1. O4SnU (I41/amd, no. 141): DFT (PBEsol) calculated minimum vertical band gap 0.204 eV
2. GeI3 (R-3, no. 148): evGW0@r2SCAN calculated minimum vertical band gap 4.340 eV
3. C6H16I2N2Pd (C2/c, no. 15), pressure: 3 GPa: HSE06 hybrid DFT calculated minimum vertical band gap 2.650 eV, hole eff. mass (directional harmonic avg.) 1.457 m_0
4. CdGe2S2Te (P-3m1, no. 164): HSE06 hybrid DFT calculated minimum vertical band gap 1.534 eV
5. Mg5PbSe4Te2 (P3m1, no. 156): DD-RSH-CAM calculated minimum vertical band gap 2.623 eV
6. ordered Zn0.25Hg0.75S0.5Se0.5 (Fmm2, no. 42): HSE06 hybrid DFT calculated minimum vertical band gap 0.645 eV, hole eff. mass (directional harmonic avg.) 0.159 m_0
7. ordered Ga0.625Al0.375As (Cm, no. 8): DFT-LDA calculated minimum vertical band gap 0.812 eV
8. Ti2N2S (Cmc21), +2% uniaxial strain along [001], other dimensions held: DFT (PBEsol) calculated minimum vertical band gap 1.367 eV
9. C31H19N3 (Cc, no. 9), pressure: 4.5 GPa: HSE06+D3(BJ) calculated minimum vertical band gap 2.811 eV, hole eff. mass (directional harmonic avg.) 2.132 m_0
10. ordered Mo0.75W0.25Te2 (Imm2, no. 44): rev-vdW-DF2 calculated minimum vertical band gap 0.920 eV
11. La2TaNbO8 (C2): evGW0@r2SCAN calculated minimum vertical band gap 6.125 eV
12. C2N2O2Sn (P-1, no. 2): rev-vdW-DF2 calculated minimum vertical band gap 3.525 eV
13. CdGaSbSe (R3m, no. 160): evGW@r2SCAN calculated minimum vertical band gap 1.128 eV
14. ordered Sn0.125Ge0.125Si0.75 (I-4, no. 82): GFN1-xTB (tight binding) (remark: doubtful: the gap is so narrow that the bands may be crossed or inverted) calculated minimum vertical band gap 0.259 eV
15. ordered Hg0.75Zn0.25S0.25Te0.75 (R3m, no. 160): r2SCAN meta-GGA calculated minimum vertical band gap 0.203 eV
16. S2Se (P-3m1, no. 164): HSE06 hybrid DFT calculated minimum vertical band gap 1.212 eV
17. CsMg3ZnPAs2 (Pmm2): sX-LDA calculated minimum vertical band gap 1.431 eV
18. Ga2In3N7Sc2 (I4mm, no. 107), pressure: 2 GPa: HSE06 hybrid DFT calculated minimum vertical band gap 1.670 eV
19. ordered PbSe0.75Te0.25 (R3m, no. 160): HSE06 hybrid DFT calculated minimum vertical band gap 1.736 eV
20. SeZn (R3m, no. 160): mBJ calculated minimum vertical band gap 2.824 eV [expt.: SeZn (F-43m): band gap = 2.8 eV (bulk)]
21. wurtzite BeO: HSE06 hybrid DFT calculated minimum vertical band gap 9.506 eV [expt.: band gap = 10.59 eV (ground-state structure, not zinc-blende; at Γ)]
22. H6Rb2Si (Fm-3m, no. 225), (111) in-plane biaxial strain of -2%: r2SCAN0 calculated minimum vertical band gap 4.648 eV, elastic strain energy 1.687 meV atom⁻¹, ⟨σ∥⟩ (tension positive) -0.852 GPa
23. Lu2N3OTa (Immm, no. 71): BEEF-vdW calculated minimum vertical band gap 0.373 eV
24. HRhS2 (Pmn21), +1.6% biaxial strain in the (010) plane: rev-vdW-DF2 calculated minimum vertical band gap 0.443 eV